First-principles data

Task: estimate the DFT-LDA result for Be3HgTe4 (P-43m) (-3% biaxial strain parallel to (110)).
Answer: energy relative to the unstrained cell 15.59 meV/atom and mean in-plane stress, positive in tension -3.470 GPa